Simulation summary

| Crystal | Space group | Case | Theory | Remark | Result |
|---|---|---|---|---|---|
| ZrGa2-type TiAl2 | - | Va_Al^{×} (site 3 of 3), in the titanium-rich limit, using a cell of 36 atoms | SevenNet-l3i5 (machine-learned potential) | - | defect formation energy 1.29 eV |
| Li2AgCd | F-43m, cubic | (110) facet, 6.9 Å slab | SevenNet-0 (machine-learned potential) | - | surface energy per unit area 0.59 J/m² |
| MgGeTi2O6 | R3, rhombohedral | - | DFT (PBEsol) | - | CBM effective mass 2.23 m_e |
| Ti2TaNbO8 | Immm, orthorhombic | - | DFT (PBE) | doubtful: it includes the strain energy of another functional's geometry | formation energy -2.80 eV atom⁻¹ |